Simulation summary

Formula, Symmetry, Theory, Energy of mixing from HfSe2 and TiSe2 in the Pca21 structure [meV/atom]
HfTiSe4, No. 7, HSE06, 12.62